First-principles data

RPBE on r2SCAN geometries gives vacancy-assisted bismuth migration in ruthenium aluminide (RuAl) (Pm-3m, no. 221) (on the Ru sublattice, in a pair with one Ru vacancy) (remark: not checked against measurements; may not be converged with the cell's size) a vacancy–solute binding energy, positive for attraction of 0.29 eV.
r²SCAN predicts that vacancy-assisted lanthanum migration in tungsten carbide (WC) (P-6m2, no. 187) (on the W sublattice, in a pair with one W vacancy) (remark: not checked against measurements; may not be converged with the cell's size) has a vacancy–solute binding energy, positive for attraction of 2.64 eV.
RPBE on r2SCAN geometries predicts that vacancy-assisted potassium migration in trinickel silicide (Ni3Si) (Pm-3m, no. 221) (on the Ni sublattice, in a pair with one Ni vacancy) (remark: not checked against measurements; the host rearranges differently round the pair and the lone vacancy; in the lowest pair an atom of Si has filled the Ni vacancy and left its own site empty) has a vacancy–solute binding energy, positive for attraction of 1.60 eV.
RPBE on r2SCAN geometries predicts that vacancy-assisted molybdenum migration in niobium diboride (NbB2) (P6/mmm, no. 191) (on the Nb sublattice, in a pair with one Nb vacancy) (remark: not checked against measurements) has a vacancy–solute binding energy, positive for attraction of 0.06 eV.
r²SCAN gives vacancy-assisted hafnium migration in RuTi (Pm-3m, no. 221) (on the Ti sublattice, in a pair with one Ti vacancy) (remark: not checked against measurements) a vacancy–solute binding energy, positive for attraction of 0.12 eV.
PBEsol on r2SCAN geometries predicts that vacancy-assisted beryllium migration in Ti2AlC (P6_3/mmc, no. 194) (on the Al sublattice, in a pair with one Al vacancy) (remark: not checked against measurements) has a vacancy–solute binding energy, positive for attraction of 0.05 eV.
RPBE on r2SCAN geometries predicts that vacancy-assisted cadmium migration in ditungsten carbide (W2C) (P-31m, no. 162) (on the W sublattice, in a pair with one W vacancy) (remark: not checked against measurements) has a vacancy–solute binding energy, positive for attraction of 0.47 eV.
optB86b-vdW on r2SCAN geometries predicts that vacancy-assisted osmium migration in molybdenum phosphide (MoP) (P-6m2, no. 187) (on the Mo sublattice, in a pair with one Mo vacancy) (remark: not checked against measurements; a structure wasn't relaxed in its final electronic state) has a vacancy–solute binding energy, positive for attraction of 0.22 eV.
optB86b-vdW on r2SCAN geometries gives vacancy-assisted calcium migration in niobium trialuminide (NbAl3) (I4/mmm, no. 139) (on the Al sublattice, in a pair with one Al vacancy) (remark: not checked against measurements) a vacancy–solute binding energy, positive for attraction of 0.04 eV.
r²SCAN predicts that vacancy-assisted rhodium migration in nickel monosilicide (NiSi) (Pnma, no. 62) (Rh_Si + V_Si start, lowest-energy pair with Rh on the Ni site, axes b < a < c) (remark: not checked against measurements; may not be converged with the cell's size; the host rearranges differently round the pair and the lone vacancy) has a vacancy–solute binding energy, positive for attraction of 0.63 eV.
PBEsol on r2SCAN geometries gives W migration by the vacancy mechanism in TiSi2 (Cmcm) (on Ti's site, paired with a vacancy of Ti, axes a < c < b) (remark: not checked against measurements) a vacancy–solute binding energy, positive for attraction of 0.30 eV.
PBEsol on r2SCAN geometries gives vacancy-assisted antimony migration in niobium nitride (NbN) (P-6m2, no. 187) (on the Nb sublattice, in a pair with one Nb vacancy) (remark: not checked against measurements) a vacancy–solute binding energy, positive for attraction of 0.27 eV.
RPBE on r2SCAN geometries gives Rh migration by the vacancy mechanism in Ni2Si (Pnma) (on Ni's site, paired with a vacancy of Ni, axes b < a < c) (remark: not checked against measurements) a vacancy–solute binding energy, positive for attraction of 0.09 eV.
optB86b-vdW on r2SCAN geometries predicts that vacancy-assisted manganese migration in ScAl (Pm-3m, no. 221) (on the Al sublattice, in a pair with one Al vacancy) (remark: not checked against measurements) has a vacancy–solute binding energy, positive for attraction of -0.04 eV.
PBEsol on r2SCAN geometries gives vacancy-assisted rhenium migration in dititanium nitride (Ti2N) (P4_2/mnm, no. 136) (on the Ti sublattice, in a pair with one Ti vacancy) (remark: not checked against measurements) a vacancy–solute binding energy, positive for attraction of 0.37 eV.
RPBE on r2SCAN geometries gives Zr migration by the vacancy mechanism in Ru2Al3 (I4/mmm) (starting from Zr on Ru's site and a vacancy of Ru, whose lowest pair has Zr moved to Al's site) (remark: not checked against measurements; the host rearranges differently round the pair and the lone vacancy) a vacancy–solute binding energy, positive for attraction of 0.18 eV.
r²SCAN predicts that vacancy-assisted beryllium migration in diniobium nitride (Nb2N) (P-31m, no. 162) (on the Nb sublattice, in a pair with one Nb vacancy) (remark: not checked against measurements) has a vacancy–solute binding energy, positive for attraction of 0.32 eV.
optB86b-vdW on r2SCAN geometries predicts that vacancy-assisted osmium migration in scandium trialuminide (Al3Sc) (Pm-3m, no. 221) (on the Al sublattice, in a pair with one Al vacancy) (remark: not checked against measurements) has a vacancy–solute binding energy, positive for attraction of 0.01 eV.
PBEsol on r2SCAN geometries gives Ru migration by the vacancy mechanism in NiSi2 (Fm-3m) (on Ni's site, paired with a vacancy of Ni) (remark: not checked against measurements) a vacancy–solute binding energy, positive for attraction of 0.02 eV.
r²SCAN gives Sn migration by the vacancy mechanism in RuSi (Pm-3m) (on Si's site, paired with a vacancy of Si) (remark: not checked against measurements) a vacancy–solute binding energy, positive for attraction of 0.34 eV.
optB86b-vdW on r2SCAN geometries gives vacancy-assisted antimony migration in IrAl (Pm-3m, no. 221) (on the Al sublattice, in a pair with one Al vacancy) (remark: not checked against measurements; may not be converged with the cell's size) a vacancy–solute binding energy, positive for attraction of 0.65 eV.
PBEsol on r2SCAN geometries gives vacancy-assisted osmium migration in titanium carbide (TiC) (Fm-3m, no. 225) (on the C sublattice, in a pair with one C vacancy) (remark: not checked against measurements) a vacancy–solute binding energy, positive for attraction of 0.76 eV.
PBEsol on r2SCAN geometries predicts that vacancy-assisted calcium migration in divanadium nitride (V2N) (P-31m, no. 162) (substituting for V, as a complex with a vacant V site) (remark: not checked against measurements) has a vacancy–solute binding energy, positive for attraction of 1.36 eV.
optB86b-vdW on r2SCAN geometries gives vacancy-assisted copper migration in iridium monosilicide (IrSi) (Pnma, no. 62) (Si-substitutional, in a pair with V_Si, axes chosen so that c > a > b) (remark: not checked against measurements) a vacancy–solute binding energy, positive for attraction of 0.24 eV.